| Formula | Functional | Remark | Result |
|---|---|---|---|
| lone Pd ad-atom on Rh(111) | RPBE | the same calculation in r2SCAN+rVV10 missed its lab check on barriers | lowest-barrier direction's hop activation energy 0.110 eV |
| single tungsten adatom on Cu(111) whose surface layer is a quarter Ag | r2SCAN+rVV10 | not checked against measurements; the added element's arrangement is assumed | lowest-barrier direction's hop activation energy 0.490 eV; Ea for exchange with a surface atom 0.839 eV |
| a single B adatom on bare β-Mo2N(001) | rev-vdW-DF2 | the same calculation in r2SCAN+rVV10 missed its lab check on barriers | lowest-barrier direction's hop activation energy 2.504 eV |
| single F adatom on 1L h-BN | rev-vdW-DF2 | the same calculation in r2SCAN+rVV10 missed its lab check on barriers | lowest-barrier direction's hop activation energy 0.677 eV |
| isolated Au atom adsorbed on the basal plane of single-layer 1T-SnS2 | r2SCAN+rVV10 | this method missed its lab check on barriers; may depend on the cell and k-mesh | lowest-barrier direction's hop activation energy 0.633 eV |
| a single Cu adatom on Ag(111) under 3% of biaxial compression | PBEsol | not checked against measurements | lowest-barrier direction's hop activation energy 0.069 eV |
| individual bismuth atom adsorbed on Si(111) whose outermost atoms are each terminated by one chlorine atom | rev-vdW-DF2 | the same calculation in r2SCAN+rVV10 missed its lab check on barriers; a barrier under about 0.01 eV isn't resolved; the adatom is metastable, as it's lower once it enters or rearranges the surface | lowest-barrier direction's hop activation energy 0.008 eV |
| a single F adatom on Os(0001) | r2SCAN+rVV10 | this method missed its lab check on barriers | lowest-barrier direction's hop activation energy 0.191 eV |
| isolated Bi atom adsorbed on the basal plane of single-layer 1T-PtSe2 | rev-vdW-DF2 | the same calculation in r2SCAN+rVV10 missed its lab check on barriers; assumes that the spin changes freely along the path | lowest-barrier direction's hop activation energy 0.120 eV |
| lone Al atom adsorbed on W(110) with both in-plane lattice constants expanded by 1.5% | RPBE | not checked against measurements | lowest-barrier direction's hop activation energy 0.537 eV |
| lone Ge ad-atom on Pd(100) | r2SCAN+rVV10 | this method missed its lab check on barriers; the slab's magnetism may be an artefact | lowest-barrier direction's hop activation energy 1.204 eV; Ea for exchange with a surface atom 0.757 eV |
| adsorbed Mo monomer on the clean (0001) surface of beta-Si3N4 | PBEsol | the same calculation in r2SCAN+rVV10 missed its lab check on barriers; the surface is metastable, as it has a lower form | lowest-barrier direction's hop activation energy 3.061 eV |
| lone Pd ad-atom on Zr(0001) | PBEsol | the same calculation in r2SCAN+rVV10 missed its lab check on barriers | lowest-barrier direction's hop activation energy 0.271 eV |
| lone Ge ad-atom on Ta(100) | RPBE | the same calculation in r2SCAN+rVV10 missed its lab check on barriers | lowest-barrier direction's hop activation energy 1.885 eV; Ea for exchange with a surface atom 2.280 eV |
| a single W adatom on Mo(110) with Au in a quarter of its top layer | r2SCAN+rVV10 | not checked against measurements; the adatom is metastable, as it's lower once it enters or rearranges the surface; the added element's arrangement is assumed | lowest-barrier direction's hop activation energy 1.493 eV; Ea for exchange with a surface atom 0.920 eV |
| a single Pt adatom on bare MgO(100) | rev-vdW-DF2 | the same calculation in r2SCAN+rVV10 missed its lab check on barriers | lowest-barrier direction's hop activation energy 0.968 eV |